According to hybrid DFT (HSE06), PbZn3S4 (No. 121) has a computed band gap of 2.16 eV.
At the hybrid DFT (HSE06) level, Ba12Ga3AlTe2O24 (No. 6) shows a computed band gap of 4.03 eV.
According to G0W0 with spin-orbit coupling, CdAl2SiSb4 (No. 121) has a computed band gap of 1.41 eV.
At the DFT (r2SCAN) level, Ca2MgB12O21 (Pm) shows a computed band gap of 6.14 eV.
According to HSE06+D3, LuBiO4 (Pbcm) has a computed band gap of 2.41 eV.
According to hybrid DFT (HSE06), SrCaCoAlO5 (No. 19) has a computed band gap of 2.65 eV.
According to G0W0 with spin-orbit coupling, Li2CdGeS4 (No. 82) has a computed band gap of 4.39 eV. As measured, Li2CdGeS4 (Pmn21) has a band gap of 3.15 eV.
According to hybrid DFT (HSE06), NdSc(BO3)2 (No. 148) (remark: 4f levels left out) has a computed band gap of 6.46 eV.